[transition-state theory on optB88-vdW//r²SCAN+rVV10 (no better than guessing on published processes)] clean Mo(110) vs. a-Si3N4 bearing 4.3 NH2/nm² and 4.3 NH/nm², initial uptake of bis(ethylbenzene)molybdenum after the inhibitor bis(dimethylamino)dimethylsilane (100 Pa; a full layer wherever it stays), p_precursor = 10 Pa (remark: r2SCAN+rVV10 missed its lab check on sticking probabilities; first steps on ideal surfaces, not a film's selectivity; one patch of a glass that a learned potential made; the slab has a lower form; this approach missed its lab check on selectivity; uptake on Mo(110) may be too high; uptake on Si3N4 is rough): log10 uptake rate on Mo(110) minus log10 uptake rate on Si3N4 at 150 °C = 5.5, log10 uptake rate on Mo(110) minus log10 uptake rate on Si3N4 at 250 °C = 4.6, log10 uptake rate on Mo(110) minus log10 uptake rate on Si3N4 at 350 °C = 4.0